* hafnium(IV) oxide (HfO₂) (No. 29), Si substituting for Hf adjacent to Mg substituting for Hf, charge -1, spin 1/2, about C1 symmetry, nucleus: Hf with 7 O at 2.05 to 2.32 Å, 3.45 Å from the atom with the most spin: HSE06 hybrid DFT (remark: this charge is never the stable one; the electron may be partly the host's own; the isotropic part lacks core polarization) principal component of A(¹⁷⁷Hf) with the smallest absolute value -5.36 MHz, intermediate-magnitude principal value of the ¹⁷⁷Hf hyperfine tensor -5.70 MHz, ¹⁷⁷Hf A-tensor eigenvalue of largest magnitude -5.98 MHz